Computed values

trigonal Ba2 Mg1 O3 (space group P-3m1, No. 164) was studied in PBEsol+D3(BJ) (remark: doubtful: the cell is unstable against strain in DFT), where its elastic tensor component C44 equals 58.98 GPa and its isotropic Poisson ratio (VRH) equals 0.364.
rhombohedral Ge1 La2 Pd3 (space group R-3m, No. 166) was studied in PET-OMat-S (machine-learned potential), where its elastic tensor component C44 equals 6.38 GPa, its isotropic Poisson ratio (VRH) equals 0.423, its polycrystalline longitudinal sound velocity equals 3.522 km s⁻¹, its isotropic aggregate VS equals 1.284 km s⁻¹ and its θD^el equals 158.7 K.
Within PET-OMat-S (machine-learned potential), rhombohedral Al3 As1 In2 P4 (space group R3m, No. 160) is found to have an elastic tensor component C44 of 32.65 GPa, an isotropic Poisson ratio (VRH) of 0.269, a theoretical Vickers hardness (Hv, empirical model) of 5.612 GPa, a polycrystalline longitudinal sound velocity of 5.714 km s⁻¹, an isotropic aggregate VS of 3.213 km s⁻¹ and a θD^el of 371.6 K.
cubic Ag1 In1 Mg1 (space group F-43m, No. 216) was studied in DFT (PBEsol), where its elastic tensor component C44 equals 18.22 GPa, its isotropic Poisson ratio (VRH) equals 0.368, its polycrystalline longitudinal sound velocity equals 3.668 km s⁻¹, its isotropic aggregate VS equals 1.676 km s⁻¹ and its θD^el equals 199.4 K.
tetragonal Cd1 Cl2 F2 Rb2 (space group I4/mmm, No. 139) was studied in PET-MAD-S 1.6+D3(BJ) (machine-learned potential), where its elastic tensor component C44 equals 8.66 GPa, its isotropic Poisson ratio (VRH) equals 0.289, its polycrystalline longitudinal sound velocity equals 3.635 km s⁻¹, its isotropic aggregate VS equals 1.981 km s⁻¹ and its θD^el equals 230.5 K.
Within PET-MAD-S 1.6 (machine-learned potential), NaBe4As3 (space group R-3m) is found to have an elastic tensor component C44 of 36.33 GPa, an isotropic Poisson ratio (VRH) of 0.186, a polycrystalline longitudinal sound velocity of 5.879 km s⁻¹, an isotropic aggregate VS of 3.652 km s⁻¹ and a θD^el of 478.1 K.
Cd5HgSSe5 (space group R3) was studied in Stillinger-Weber (force field), where its elastic tensor component C44 equals 28.04 GPa, its isotropic Poisson ratio (VRH) equals 0.265, its polycrystalline longitudinal sound velocity equals 3.965 km s⁻¹, its isotropic aggregate VS equals 2.242 km s⁻¹ and its θD^el equals 246.7 K.
Within PET-MAD-S 1.6+D3(BJ) (machine-learned potential), hexagonal B1 Ba1 F2 In1 O3 (space group P6_3/m, No. 176) is found to have an elastic tensor component C44 of 37.04 GPa, an isotropic Poisson ratio (VRH) of 0.290, a polycrystalline longitudinal sound velocity of 4.716 km s⁻¹, an isotropic aggregate VS of 2.566 km s⁻¹ and a θD^el of 361.7 K.